Simulation summary

HSE06 ΔSCF on r2SCAN+rVV10 geometries gives a surface Hf atom (bonded to 6 O, and to I of the adsorbate; 1.4 Å below the adsorbate-free surface's top heavy atom; one of 4 alike) beside reacted TiI4 (split into I3Ti (on Hf and O) and I (on Hf)) on bare m-HfO2(-111) surface (at a coverage of 0.76/nm²) (remark: its lab check passed, but had no case like this; its calibration, in a metal, may not carry over; other products may be lower; less sure for a transition metal in a compound) a binding energy Eb of the hafnium 4f7/2 level with respect to the vacuum level of the surface without adsorbates (calibrated to one measured line) of 21.72 eV.

r2SCAN ΔSCF on r2SCAN+rVV10 geometries gives a Hf atom (in a molecule with no bond to the surface; bonded to 12 C) of intact adsorbed HfCp2Me2 on amorphous Al2O3 with 7.2 OH per nm² (coverage 0.90 per nm²) (remark: its lab check passed, but had no case like this; one small patch, and a learned potential made the glass; the surface is metastable, as it has a lower form; its calibration, in a metal, may not carry over; less sure for a transition metal in a compound) a binding energy Eb of the hafnium 4f7/2 level with respect to the vacuum level of the surface without adsorbates (calibrated to one measured line) of 20.33 eV.

r2SCAN ΔSCF on r2SCAN+rVV10 geometries gives a Hf atom (bonded to 4 N, and to O of the surface) of intact adsorbed Hf(NMe2)4 on Si0.5Ge0.5(100) with Si–OH and Ge–H on every dimer, alternating sides along the dimer row (at a coverage of 0.82/nm²) (remark: its lab check passed, but had no case like this; one random arrangement of the alloy; its calibration, in a metal, may not carry over; at best metastable, as a reacted form is lower; less sure, as electrons probably drifted into a level that the hole pulls down; less sure for a transition metal in a compound) a binding energy Eb of the hafnium 4f7/2 level with respect to the vacuum level of the surface without adsorbates (calibrated to one measured line) of 20.10 eV.